DFT results

BaNiO3 (P6_3mc, No. 186), under biaxial strain of -1% in the (10-10) plane | DFT-HSE06 | calculated bandgap energy: 3.01 eV
SnCl2F (I4/mmm), on the lattice of PbCl2F | AM05 | calculated bandgap energy: 1.21 eV
USn (Pm-3m, No. 221) | WC | calculated bandgap energy: 0.00 eV
Sr2SbTaO6 (Fm-3m, No. 225), under an applied pressure of 6 GPa | DFT-PBEsol | calculated bandgap energy: 0.96 eV
Mg6ZnGa2 (P-62m) | DFT-PBEsol | calculated bandgap energy: 0.00 eV
W3S2Se2Te2 (P3m1) | HSE06+D3 | calculated bandgap energy: 1.13 eV
Ru5NiCu4 (P3m1, No. 156) | HSEsol | calculated bandgap energy: 0.00 eV
SnSi6C7 (Imm2) | DFT-PBEsol | calculated bandgap energy: 0.75 eV
SbTl3 (Pm-3m, No. 221) | DFT-r2SCAN | calculated bandgap energy: 0.00 eV
BaAg2CuF8 (I-4, No. 82) | MS1 | calculated bandgap energy: 0.00 eV
ordered AlP0.375Sb0.625 (P3m1, No. 156) | DFT-HSE06 | calculated bandgap energy: 0.69 eV
C2Br3N (P21/c), at 1.5 GPa | B3LYP+SOC | calculated bandgap energy: 4.26 eV
Nb3VSe10 (Pm, No. 6), under biaxial strain of +2% in the (001) plane | HSE03 | calculated bandgap energy: 0.32 eV
ScGe2SbTe5 (P3m1, No. 156), under biaxial strain of -2% in the (0001) plane | r2SCAN+rVV10 | calculated bandgap energy: 0.37 eV
Co2AgCu (Pmma, No. 51) | PBEsol+DMFT | calculated bandgap energy: 0.00 eV
Ru9O10 (P-1, No. 2) | vdW-DF-C09 | calculated bandgap energy: 0.00 eV